With HISS, we obtain for H_i defect in amorphous In-W oxide, cation ratio In:W = 14:1 (remark: a learned potential made the glass; not checked against measurements; single trapped electrons weren't searched, and may be lower in hybrids; some of its traps are shallow in r2SCAN, and may ionise in a larger cell) a site-to-site standard deviation of the +1/-1 thermodynamic transition level of 0.17 eV and a σ of ε(+1/-1) over sites, after any downhill hop at each charge of 0.15 eV.